Simulation summary

At the r2SCAN level, Cu1 Dy2 Rb1 Se4 [Cmcm, No. 63] (remark: 4f moments left out) shows a net magnetic moment μ of 0.00 μB per atom.
At the r2SCAN level, Os2 Y1 [Fd-3m, No. 227] shows a net magnetic moment μ of 0.00 μB per atom.